Simulation summary

PBE0 gives Zr₃GeO₈ [I4̄2m, tetragonal] a bandgap calculated with the PBE0 hybrid functional of 6.49 eV. PBE0 predicts that HgP2 [P-3m1] has a bandgap calculated with the PBE0 hybrid functional of 0.63 eV.